As measured, Sn2S3 (ottemannite, Pnma) has a density of 4.806 g/cm³ (calculated from X-ray cell). Sn2S3 (C2/m) was studied in r2SCAN+D3(BJ), where its lattice constant a equals 6.671 Å, its lattice constant b equals 3.845 Å, its lattice constant c equals 9.250 Å, its density equals 4.809 g/cm³, its mean distance to the nearest neighbour equals 2.640 Å and its mean distance from S to its 3 nearest neighbours equals 2.667 Å.
As measured, Cu2SiS3 (high-temperature form, Cmc21) has a = 3.684, c = 6.004 Å (298 K, on the paper's own axes). As measured, unstrained Cu2SiS3 (high-temperature form, Cmc21) has a density of 3.81 g/cm³. Within DFT-r2SCAN, Cu2SiS3 (Cmc21) (-2% uniaxial strain along [100]) is found to have a lattice constant a of 10.69 Å, a lattice constant b of 6.404 Å, a lattice constant c of 6.062 Å, a density of 4.023 g/cm³, a mean distance to the nearest neighbour of 2.167 Å and a shortest distance from Si to its first shell of neighbours of 2.092 Å.
the Hf-Ni-Ga compound Hf$_6$NiGa$_2$ (P$\bar{6}$2m) was studied in DFT-r2SCAN, where its lattice constant a equals 7.710 Å, its lattice constant c equals 3.351 Å, its density equals 12.21 g/cm³ and its mean distance to the nearest neighbour equals 2.745 Å.
Within DFT-r2SCAN, HgZnSn2Bi4 (I-4) is found to have a lattice constant a of 6.632 Å, a lattice constant c of 13.31 Å, a density of 7.601 g/cm³ and a mean distance to the nearest neighbour of 2.809 Å.